First-principles data

The reaction [C2H5O]* + HfCl4 → Cl* + [C2H5O]HfCl3 at a full inhibitor layer of ethanol (bound by EtOH + OH* → C2H5O* + H2O; 5.6 per nm²), less one molecule per cell, on OH-covered Cu2O(100) (5.6 bridging OH per nm²), a model for native Cu oxide (A = 1.43 nm² per cell) was studied in HSE06-D3(BJ)//r2SCAN+rVV10 (remark: not checked against measurements; from a constrained structure, not a true saddle), where its TS energy relative to separated reactants equals -0.13 eV and its activation barrier from the adsorbed state equals 0.97 eV.

The reaction Ru(tmm)(CO)3 → Ru(tmm)(CO)2* + CO* (Ru(tmm)(CO)3 = tricarbonyl(trimethylenemethane)ruthenium) at a full inhibitor layer of 1,2,4-triazole (bound by triazole → C2H2N3* + ½ H2; 5.6 per nm²) on clean (100) surface of TiN (A = 1.78 nm² per cell) was studied in r2SCAN+rVV10 (remark: not checked against measurements; from a constrained structure, not a true saddle), where its TS energy relative to separated reactants equals 3.54 eV, its activation barrier from the adsorbed state equals 4.19 eV and its shift of the transition-state energy by the inhibitor, inhibited less uninhibited surface, each at its best site equals 4.31 eV.

The reaction MoCl5 → MoCl4* + Cl* at a full inhibitor layer of acetic acid (bound by AcOH + OH* → C2H3O2* + H2O; 5.7 per nm²), less one molecule per cell, on wurtzite CoO(0001) with 5.7 bridging OH per nm² (a model of cobalt's native oxide) (1.40 nm² cell) was studied in HSE06-D3(BJ)//r2SCAN+rVV10 (remark: not checked against measurements; from a constrained structure, not a true saddle; its electronic state is in doubt; the top may be a constrained point on the way into the layer), where its TS energy relative to separated reactants equals -0.30 eV and its shift of the transition-state energy by the inhibitor, inhibited less uninhibited surface, each at its best site equals 3.92 eV.

The reaction Hf(NMe2)4 → C8H23HfN4* + H* (by C-H scission; Hf(NMe2)4 = tetrakis(dimethylamido)hafnium) at a full inhibitor layer of thiophene (bound by thiophene → C4H3S* + ½ H2; 4.7 per nm²) on clean Cu(111) (A = 1.48 nm² per cell) was studied in optB88-vdW//r2SCAN+rVV10 (remark: not checked against measurements; an unconfirmed saddle; the inhibitors move aside, over an unknown barrier), where its TS energy relative to separated reactants equals 1.21 eV and its activation barrier from the adsorbed state equals 1.93 eV.

The reaction PhCOOH → C7H5O2* + H* (by O-H scission; PhCOOH = benzoic acid) on OH-terminated amorphous Al2O3 (7.2 OH nm⁻²) (A = 1.11 nm² per cell) was studied in HSE06-D3(BJ)//r2SCAN+rVV10 (remark: r2SCAN+rVV10 missed its lab check on barriers; one patch of a glass that a learned potential made; other bonds change too; the slab has a lower form), where its TS energy relative to separated reactants equals -1.29 eV.

The reaction Si-H + HBr → Si-Br + H2 of one molecule with one Si-H bond in a-SiCN:H (39 at.% H, Si36N22C28H54) (for cleavage of one typical Si–H bond of length 1.5 Å, Si center bound to 1 H, 1 N and 2 C, departing H bound to 1 Si) was studied in rev-vdW-DF2 on r2SCAN+rVV10 geometries (remark: barely checked against measurements; the glass is a bond-switching model; probably about 0.2 eV too low, to judge by coupled cluster on molecules), where its ETS (vs. free gas + empty glass) equals 0.55 eV and its activation energy relative to the molecule's lowest-energy state next to the bond equals 1.07 eV.

Within r2SCAN+rVV10, the reaction Mo(CO)6 → Mo(CO)5* + CO at a full inhibitor layer of bis(dimethylamino)dimethylsilane (bound by SiMe2(NMe2)2 + H* → SiC4H12N* + C2H7N; 2.1 per nm²) on OH-terminated amorphous SiO2 (4.1 OH nm⁻²) (A = 1.45 nm² per cell) (remark: not checked against measurements; one patch of a glass that a learned potential made; the slab has a lower form) is found to have a TS energy relative to separated reactants of 0.97 eV, an activation barrier from the adsorbed state of 1.52 eV, a shift of the transition-state energy by the inhibitor, inhibited less uninhibited surface, each at its best site of 0.60 eV, a final-state energy with products adsorbed, relative to reactants at infinite separation of 0.75 eV and a ΔE_rxn (separated reactants → separated products) of 0.92 eV.

Within r2SCAN+rVV10, the reaction MeSO3H → CH3O3S* + H* (by C-H scission; MeSO3H = methanesulfonic acid) on bare W(110) (1.13 nm² cell) (remark: this method missed its lab check on barriers; a lower path may exist) is found to have a TS energy relative to separated reactants of -0.63 eV.

Within optB88-vdW//r2SCAN+rVV10, the reaction O-[C3H9Si]* + HfCl4 → O-HfCl3* + [C3H9Si]Cl at a full inhibitor layer of (dimethylamino)trimethylsilane (bound by SiMe3(NMe2) + H* → SiC3H9* + C2H7N; 3.4 per nm²) on OH-terminated amorphous InGaZnO4 (6.9 OH nm⁻²) (A = 1.16 nm² per cell) (remark: not checked against measurements; one patch of a glass that a learned potential made; the slab has a lower form) is found to have a TS energy relative to separated reactants of 1.50 eV, an activation barrier from the adsorbed state of 1.99 eV, a final-state energy with products adsorbed, relative to reactants at infinite separation of 1.42 eV and a ΔE_rxn (separated reactants → separated products) of -0.02 eV.

The reaction O-H* + HfCp(NMe2)3 → O-Hf(C5H5)(NMe2)2* + HNMe2 (HfCp(NMe2)3 = (cyclopentadienyl)tris(dimethylamido)hafnium) at a full inhibitor layer of ethanol (bound by EtOH + OH* → C2H5O* + H2O; 5.9 per nm²) on amorphous HfO2 with 6.7 OH per nm² (1.19 nm² cell) was studied in HSE06-D3(BJ)//r2SCAN+rVV10 (remark: not checked against measurements; a surface atom is drawn up, over an unknown barrier; an unconfirmed saddle; one patch of a glass that a learned potential made), where its TS energy relative to separated reactants equals 1.68 eV, its activation barrier from the adsorbed state equals 2.53 eV and its shift of the transition-state energy by the inhibitor, inhibited less uninhibited surface, each at its best site equals 3.43 eV.

Within r2SCAN+rVV10, the reaction Si-O + HBr → Si-Br + H-O of one molecule with one Si-O bond in amorphous Si2N2O (at one 1.64 Å bond picked as typical, with the attacked Si bonded to 1 O and 3 N, and the leaving O to 2 Si at an angle of 126° to the bond) (remark: barely checked against measurements; a learned potential made the glass; probably about 0.2 eV too low, to judge by coupled cluster on molecules; the highest of 2 saddles) is found to have an ETS (vs. free gas + empty glass) of 3.18 eV and an activation energy relative to the molecule's lowest-energy state next to the bond of 2.93 eV.

Within PBE0-D3(BJ) on r2SCAN+rVV10 geometries, the reaction P=O + NH3 → P(NH2)-OH of one molecule with one P=O bond in phosphosilicate glass with one P to eight Si (modelled as Si32P4O74) (at one 1.45 Å bond picked for a low transition state and for a low product, with the attacked P bonded to 4 O, and the double bond's O to 1 P) (remark: barely checked against measurements; the glass is a bond-switching model; probably about 0.2 eV too low, to judge by coupled cluster on molecules) is found to have an ETS (vs. free gas + empty glass) of 1.28 eV.

The reaction Si-H + H2 → Si-H + H2 of one molecule with one Si-H bond in amorphous H12Si108 (a-Si:H, 10 at.% H) (at one 1.49 Å bond picked for a low transition state, with the attacked Si bonded to 2 H and 2 Si, and the leaving H to 1 Si) was studied in PBE0-D3(BJ) on r2SCAN+rVV10 geometries (remark: barely checked against measurements; a learned potential made the glass; other bonds change too; some cells of the glass have a lower form; probably about 0.2 eV too low, to judge by coupled cluster on molecules; the highest of 2 saddles; a higher saddle may lie on the way), where its ETS (vs. free gas + empty glass) equals 1.86 eV.

Within optB88-vdW//r2SCAN+rVV10, the reaction MoO2(acac)2 → MoO(acac)2* + O* (MoO2(acac)2 = bis(acetylacetonato)dioxomolybdenum) on clean Mo(110) (A = 1.54 nm² per cell) (remark: r2SCAN+rVV10 missed its lab check on barriers; a higher saddle may lie on the way; a lower path may exist; an unconfirmed saddle; other bonds change too) is found to have a TS energy relative to separated reactants of -5.66 eV and a largest barrier from a minimum on the path itself of 0.00 eV.

The reaction [C5H7O2]* + Mo(MeCp)(CO)2(NO) → [C5H7O2]Mo(MeCp)(CO)(NO)* + CO (Mo(MeCp)(CO)2(NO) = dicarbonyl(methylcyclopentadienyl)(nitrosyl)molybdenum) at a full inhibitor layer of acetylacetone (enol) (bound by Hacac + NH2* → C5H7O2* + NH3; 3.4 per nm²), less one molecule per cell, on amorphous Si3N4, surface groups: 4.3 NH2/nm² + 4.3 NH/nm² (A = 1.16 nm² per cell) was studied in HSE06-D3(BJ)//r2SCAN+rVV10 (remark: not checked against measurements; an unconfirmed saddle; its edge-sharing tetrahedra may be unusually reactive; one patch of a glass that a learned potential made; the slab has a lower form), where its TS energy relative to separated reactants equals 1.11 eV and its activation barrier from the adsorbed state equals 1.95 eV.

Within r2SCAN+rVV10, the reaction O-H* + Hf(NMe2)4 → O-Hf(NMe2)3* + HNMe2 (Hf(NMe2)4 = tetrakis(dimethylamido)hafnium) at a full inhibitor layer of butanal (bound by butanal + H* → C4H9O*; 3.0 per nm²) on monoclinic ZrO2(-111), hydroxylated (4.5 bridging OH per nm²) (A = 1.33 nm² per cell) (remark: not checked against measurements; an unconfirmed saddle) is found to have a TS energy relative to separated reactants of 0.27 eV, an activation barrier from the adsorbed state of 1.06 eV and a shift of the transition-state energy by the inhibitor, inhibited less uninhibited surface, each at its best site of 2.74 eV.